Simulation summary

Q: What does ωB97X-D3(BJ) give for Ti(CH3CH(CH3)O)4(g) + CH3OH(g) → Ti(CH3CH(CH3)O)3(CH3O)(g) + CH3CH(CH3)OH(g)?
A: The H-O distance (new bond in the second product) is 0.96 Å and the H-O Mayer bond order (new bond in the second product) is 0.98.

Task: estimate the ωB97X-D3(BJ) result for the gas-phase protolysis Ni(acac)2 + CH3CH(CH3)OH → Ni(CH3CH(CH3)O)(acac) + Hacac (Hacac: acetylacetone (enol), acac: acetylacetonate).
Answer: H-O distance (reacting bond in the second reactant) 0.96 Å and H-O Mayer bond order (reacting bond in the second reactant) 0.98

Task: estimate the ωB97X-D3(BJ) result for the reactant complex of the gas-phase reaction Mo(MeCp)(CO)(NO) + Si(OH)(OSiH3)3 → MoH(OSi(OSiH3)3)(MeCp)(CO)(NO) (singlet; second reactant: a molecular model of a lone silanol; surface modeled: silica).
Answer: H-O distance (bond that the reaction breaks) 0.96 Å, H-O Mayer bond order (bond that the reaction breaks) 0.92, Mo-H distance (bond that the reaction forms) 3.82 Å, Mo-H Mayer bond order (bond that the reaction forms) 0.00, Mo-O distance (bond that the reaction forms) 3.92 Å and Mo-O Mayer bond order (bond that the reaction forms) 0.00